Calculations on Lu3Ni8Al (P6_3/mmc, No. 194) (crystal structure from r2SCAN) with LAK + Boltzmann transport with a constant mean free path (remark: the same calculation in r2SCAN missed its lab check) yield an apparent carrier density 1/(e·abs(⟨R_H⟩)) at 295 K of 2.37 ×10²² cm⁻³ and a μ_Hall/ℓ (T = 295 K, MFP ℓ in nm) of 1.40 cm²/Vs.
With PBEsol + Boltzmann transport with a constant mean free path, we obtain for LiGe (I4_1/amd, No. 141) (crystal structure from r2SCAN) (remark: the same calculation in r2SCAN missed its lab check) an apparent carrier density 1/(e·abs(⟨R_H⟩)) at 295 K of 1.41 ×10²² cm⁻³ and a μ_Hall/ℓ (T = 295 K, MFP ℓ in nm) of 2.46 cm²/Vs.
Calculations on CsCl-type LaAg (Pm-3m) (r2SCAN structure) with LAK + Boltzmann transport with a constant mean free path (remark: the same calculation in r2SCAN missed its lab check; the lattice has imaginary phonons at 295 K in one or more functionals) yield an apparent carrier density 1/(e·abs(⟨R_H⟩)) at 295 K of 6.63 ×10²² cm⁻³ and a μ_Hall/ℓ (T = 295 K, MFP ℓ in nm) of 0.800 cm²/Vs.
Calculations on Ta5Ni4P4 (I4/m, No. 87) (crystal structure from r2SCAN) with HSE06 + Boltzmann transport with a constant mean free path (remark: the same calculation in r2SCAN missed its lab check) yield an apparent carrier density 1/(e·abs(⟨R_H⟩)) at 295 K of 2.01 ×10²² cm⁻³ and a μ_Hall/ℓ (T = 295 K, MFP ℓ in nm) of 1.22 cm²/Vs.
Calculations on HfMo2 (P6_3/mmc, No. 194) (crystal structure from r2SCAN) with PBEsol + Boltzmann transport with a constant mean free path (remark: the same calculation in r2SCAN missed its lab check) yield an apparent carrier density 1/(e·abs(⟨R_H⟩)) at 295 K of 7.23 ×10²² cm⁻³ and a μ_Hall/ℓ (T = 295 K, MFP ℓ in nm) of 0.587 cm²/Vs.
Calculations on Lu5Si3C (P6_3/mcm, No. 193) (crystal structure from r2SCAN) with r2SCAN + Boltzmann transport with a constant mean free path (remark: this method missed its lab check; so anisotropic that a polycrystal's value can lie far from the mean) yield an apparent carrier density 1/(e·abs(⟨R_H⟩)) at 295 K of 1.02 ×10²² cm⁻³ and a μ_Hall/ℓ (T = 295 K, MFP ℓ in nm) of 2.31 cm²/Vs.
Calculations on Ta2Te3 (C2/m, No. 12) (relaxed using the r2SCAN functional, b the shortest axis and a the longest) with HSE06 + Boltzmann transport with a constant mean free path (remark: the same calculation in r2SCAN missed its lab check; without dispersion, so weakly bound layers or chains may lie too far apart; so anisotropic that a polycrystal's value can lie far from the mean) yield an apparent carrier density 1/(e·abs(⟨R_H⟩)) at 295 K of 0.542 ×10²² cm⁻³ and a μ_Hall/ℓ (T = 295 K, MFP ℓ in nm) of 1.93 cm²/Vs.
Calculations on MnP-type PdSi (Pnma, No. 62) (DFT-r2SCAN optimised structure, b_0 < a_0 < c_0) with LAK + Boltzmann transport with a constant mean free path (remark: the same calculation in r2SCAN missed its lab check) yield an apparent carrier density 1/(e·abs(⟨R_H⟩)) at 295 K of 6.37 ×10²² cm⁻³ and a μ_Hall/ℓ (T = 295 K, MFP ℓ in nm) of 0.717 cm²/Vs.
With HSE06 + Boltzmann transport with a constant mean free path, we obtain for MgCu2-type SrAl2 (Fd-3m, No. 227) (crystal structure from r2SCAN) (remark: the same calculation in r2SCAN missed its lab check) an apparent carrier density 1/(e·abs(⟨R_H⟩)) at 295 K of 1.58 ×10²² cm⁻³ and a μ_Hall/ℓ (T = 295 K, MFP ℓ in nm) of 3.02 cm²/Vs.
Calculations on LiLaGe2 (Pnma, No. 62) (DFT-r2SCAN optimised structure, b_0 < a_0 < c_0) with HSE06 + Boltzmann transport with a constant mean free path (remark: the same calculation in r2SCAN missed its lab check; so anisotropic that a polycrystal's value can lie far from the mean) yield an apparent carrier density 1/(e·abs(⟨R_H⟩)) at 295 K of 2.01 ×10²² cm⁻³ and a μ_Hall/ℓ (T = 295 K, MFP ℓ in nm) of 0.648 cm²/Vs.
With r2SCAN + SOC + Boltzmann transport with a constant mean free path, we obtain for 1T-CoTe2 (crystal structure from r2SCAN) (remark: the same calculation in r2SCAN missed its lab check; without dispersion, so weakly bound layers or chains may lie too far apart; so anisotropic that a polycrystal's value can lie far from the mean) an apparent carrier density 1/(e·abs(⟨R_H⟩)) at 295 K of 2.02 ×10²² cm⁻³ and a μ_Hall/ℓ (T = 295 K, MFP ℓ in nm) of 1.85 cm²/Vs.
Calculations on Li2AuSb (F-43m, No. 216) (crystal structure from r2SCAN) with r2SCAN + SOC + Boltzmann transport with a constant mean free path (remark: the same calculation in r2SCAN missed its lab check; the lattice has imaginary phonons at 295 K in one or more functionals) yield an apparent carrier density 1/(e·abs(⟨R_H⟩)) at 295 K of 0.0656 ×10²² cm⁻³ and a μ_Hall/ℓ (T = 295 K, MFP ℓ in nm) of 7.49 cm²/Vs.
With r2SCAN + Boltzmann transport with a constant mean free path, we obtain for NbGa3 (I4/mmm) (r2SCAN structure) (remark: this method missed its lab check; the bands' parts of the mean Hall coefficient nearly cancel, so unequal scattering could change even its sign) an apparent carrier density 1/(e·abs(⟨R_H⟩)) at 295 K of 1.51 ×10²² cm⁻³ and a μ_Hall/ℓ (T = 295 K, MFP ℓ in nm) of 0.774 cm²/Vs.
With HSE06 + Boltzmann transport with a constant mean free path, we obtain for Y2Al3Si2 (C2/m, No. 12) (relaxed using the r2SCAN functional, b the shortest axis and a the longest) (remark: the same calculation in r2SCAN missed its lab check) an apparent carrier density 1/(e·abs(⟨R_H⟩)) at 295 K of 1.23 ×10²² cm⁻³ and a μ_Hall/ℓ (T = 295 K, MFP ℓ in nm) of 2.54 cm²/Vs.
Calculations on SrHg2 (P6/mmm) (r2SCAN structure) with r2SCAN + Boltzmann transport with a constant mean free path (remark: this method missed its lab check; the lattice has imaginary phonons at 295 K in one or more functionals) yield an apparent carrier density 1/(e·abs(⟨R_H⟩)) at 295 K of 2.81 ×10²² cm⁻³ and a μ_Hall/ℓ (T = 295 K, MFP ℓ in nm) of 1.32 cm²/Vs.
With LAK + Boltzmann transport with a constant mean free path, we obtain for Rh2Ga9 (P2_1/c, No. 14) (DFT-r2SCAN optimised structure, b_0 < a_0 < c_0) (remark: the same calculation in r2SCAN missed its lab check) an apparent carrier density 1/(e·abs(⟨R_H⟩)) at 295 K of 3.18 ×10²² cm⁻³ and a μ_Hall/ℓ (T = 295 K, MFP ℓ in nm) of 0.695 cm²/Vs.
With r2SCAN + SOC + Boltzmann transport with a constant mean free path, we obtain for CsC8 (P6/mmm, No. 191) (crystal structure from r2SCAN) (remark: the same calculation in r2SCAN missed its lab check; so anisotropic that a polycrystal's value can lie far from the mean) an apparent carrier density 1/(e·abs(⟨R_H⟩)) at 295 K of 1.22 ×10²² cm⁻³ and a μ_Hall/ℓ (T = 295 K, MFP ℓ in nm) of 2.31 cm²/Vs.
With HSE06 + Boltzmann transport with a constant mean free path, we obtain for Li3Zn2Sn4 (P6_3/mmc, No. 194) (crystal structure from r2SCAN) (remark: the same calculation in r2SCAN missed its lab check) an apparent carrier density 1/(e·abs(⟨R_H⟩)) at 295 K of 0.503 ×10²² cm⁻³ and a μ_Hall/ℓ (T = 295 K, MFP ℓ in nm) of 3.86 cm²/Vs.
With PBEsol + Boltzmann transport with a constant mean free path, we obtain for La6Ge3I5 (C2/m, No. 12) (relaxed using the r2SCAN functional, b the shortest axis and a the longest) (remark: the same calculation in r2SCAN missed its lab check; without dispersion, so weakly bound layers or chains may lie too far apart; so anisotropic that a polycrystal's value can lie far from the mean) an apparent carrier density 1/(e·abs(⟨R_H⟩)) at 295 K of 0.222 ×10²² cm⁻³ and a μ_Hall/ℓ (T = 295 K, MFP ℓ in nm) of 4.02 cm²/Vs.
With r2SCAN + Boltzmann transport with a constant mean free path, we obtain for SrAu3Al2 (Pnma) (r2SCAN structure, axes b < c < a) (remark: this method missed its lab check; the bands' parts of the mean Hall coefficient nearly cancel, so unequal scattering could change even its sign) an apparent carrier density 1/(e·abs(⟨R_H⟩)) at 295 K of 1.52 ×10²² cm⁻³ and a μ_Hall/ℓ (T = 295 K, MFP ℓ in nm) of 1.84 cm²/Vs.
With r2SCAN + Boltzmann transport with a constant mean free path, we obtain for BaPtCd2 (Cmcm, No. 63) (structure optimized with r2SCAN, axes chosen so that b > c > a) (remark: this method missed its lab check; the bands' parts of the mean Hall coefficient nearly cancel, so unequal scattering could change even its sign; so anisotropic that a polycrystal's value can lie far from the mean) an apparent carrier density 1/(e·abs(⟨R_H⟩)) at 295 K of 4.00 ×10²² cm⁻³ and a μ_Hall/ℓ (T = 295 K, MFP ℓ in nm) of 0.790 cm²/Vs.
With PBEsol + Boltzmann transport with a constant mean free path, we obtain for AuIn2 (Fm-3m, No. 225) (crystal structure from r2SCAN) (remark: the same calculation in r2SCAN missed its lab check) an apparent carrier density 1/(e·abs(⟨R_H⟩)) at 295 K of 18.8 ×10²² cm⁻³ and a μ_Hall/ℓ (T = 295 K, MFP ℓ in nm) of 0.294 cm²/Vs.
With LAK + Boltzmann transport with a constant mean free path, we obtain for Ca5Ag3 (I4/mcm, No. 140) (crystal structure from r2SCAN) (remark: the same calculation in r2SCAN missed its lab check) an apparent carrier density 1/(e·abs(⟨R_H⟩)) at 295 K of 1.39 ×10²² cm⁻³ and a μ_Hall/ℓ (T = 295 K, MFP ℓ in nm) of 2.18 cm²/Vs.
Calculations on SrCd2Ga2 (I4/mmm, No. 139) (crystal structure from r2SCAN) with r2SCAN + Boltzmann transport with a constant mean free path (remark: this method missed its lab check) yield an apparent carrier density 1/(e·abs(⟨R_H⟩)) at 295 K of 3.40 ×10²² cm⁻³ and a μ_Hall/ℓ (T = 295 K, MFP ℓ in nm) of 1.24 cm²/Vs.